crystal, case, functional, remark, "ΔE_seg for the most stable segregation site, bulk Rh substitutional reference (negative = attractive) [eV]"
Cu at the coincidence-site-lattice interface Rh(111)/bcc Ta(110), "solute coverage 1 atom per 0.75 nm², 6:5 coincidence cell, 19.5° rotation, Ta strained -0.4% and -2.4%", GGA-PBEsol, "not checked against measurements; an idealized interface, with no sites tried inside the Ta", -0.17